* CeAu4Cd2 in I4/mmm, no. 139: DFT (r2SCAN) distance between nearest cadmium atoms 2.79 Å, distance between nearest gold atoms 2.81 Å, shortest Ce–Au bond length 3.09 Å
* Ni5Pt in Cmmm, no. 65: DFT (r2SCAN) distance between nearest nickel atoms 2.46 Å, shortest Ni–Pt bond length 2.54 Å
* InSn2Se4 in I-42d: r2SCAN+rVV10 shortest In–Se bond length 2.65 Å, shortest Sn–Se bond length 2.79 Å
* VPd14Al in P4/mmm, no. 123: DFT (r2SCAN) distance between nearest palladium atoms 2.70 Å, shortest V–Pd bond length 2.70 Å, shortest Pd–Al bond length 2.71 Å
* CuPdF5 in P1: r2SCAN+U+rVV10 shortest Cu–F bond length 1.84 Å, shortest Pd–F bond length 1.91 Å
* FeNi2PdN in P4/mmm, no. 123: DFT (r2SCAN) shortest Ni–N bond length 1.89 Å, shortest Fe–N bond length 1.93 Å, shortest Fe–Pd bond length 2.67 Å
* Ba2Sr3CaMg2Si4O16 in P3m1, no. 156: DFT (r2SCAN) shortest Si–O bond length 1.60 Å, shortest Mg–O bond length 2.06 Å, shortest Ca–O bond length 2.26 Å, shortest Sr–O bond length 2.34 Å, shortest Ba–O bond length 2.77 Å
* GdBiOSe2 in P4/nmm, no. 129: r2SCAN+rVV10 shortest Gd–O bond length 2.30 Å, shortest Bi–Se bond length 2.64 Å
* Rb2Na2ZrTe4 in C222, no. 21: r2SCAN+rVV10 shortest Zr–Te bond length 2.76 Å, shortest Na–Te bond length 3.01 Å, shortest Rb–Te bond length 3.90 Å
* AgCuCl6 in P-1, no. 2: r2SCAN+rVV10 distance between nearest chlorine atoms 2.00 Å, shortest Cu–Cl bond length 2.26 Å, shortest Ag–Cl bond length 2.43 Å
* LuSn2 in Cmcm: DFT (r2SCAN) distance between nearest tin atoms 2.97 Å, shortest Lu–Sn bond length 3.10 Å
* NaLi2Cl3 in I4/mmm, no. 139: DFT (r2SCAN) shortest Li–Cl bond length 2.48 Å, shortest Na–Cl bond length 2.67 Å
* RaMnN2 in Cmce: DFT (r2SCAN) shortest Mn–N bond length 1.80 Å, shortest Ra–N bond length 2.89 Å
* La6CoRhIn2 in P-1: DFT (r2SCAN) shortest La–Co bond length 2.60 Å, shortest La–Rh bond length 2.77 Å, shortest La–In bond length 3.42 Å
* HfNbMn2 in P4/mmm, no. 123: DFT (r2SCAN) shortest Hf–Mn bond length 2.86 Å, shortest Nb–Mn bond length 2.86 Å
* NaCuZrTe3 in Pnma, no. 62: r2SCAN+rVV10 shortest Cu–Te bond length 2.61 Å, shortest Zr–Te bond length 2.81 Å, shortest Na–Te bond length 3.18 Å
* Ca2Pd5Zn2Bi in P4/mbm, no. 127: DFT (r2SCAN) shortest Pd–Zn bond length 2.50 Å, shortest Ca–Zn bond length 2.86 Å, shortest Pd–Bi bond length 2.92 Å
* MgNiP in P4/nmm, no. 129: DFT (r2SCAN) shortest Ni–P bond length 2.31 Å, shortest Mg–P bond length 2.61 Å
* NiRuCuSi in F-43m, no. 216: DFT (r2SCAN) shortest Ni–Si bond length 2.47 Å, shortest Ru–Cu bond length 2.47 Å
* Cs2PuI2Cl2 in I4/mmm, no. 139: r2SCAN+rVV10 shortest Pu–Cl bond length 2.79 Å, shortest Pu–I bond length 3.20 Å, shortest Cs–Cl bond length 3.73 Å
* KCa2AcTe4 in P2/m: r2SCAN+rVV10 shortest Ca–Te bond length 3.17 Å, shortest Ac–Te bond length 3.31 Å, shortest K–Te bond length 3.35 Å
* SrLa2Cr2O7 in I4/mmm, no. 139: r2SCAN+U shortest Cr–O bond length 1.93 Å, shortest La–O bond length 2.39 Å, shortest Sr–O bond length 2.75 Å
* K2ReS4 in P21/m: r2SCAN+rVV10 shortest Re–S bond length 2.16 Å, shortest K–S bond length 3.13 Å
* TaCrGe in Pnma, no. 62: DFT (r2SCAN) shortest Cr–Ge bond length 2.47 Å, shortest Ta–Ge bond length 2.65 Å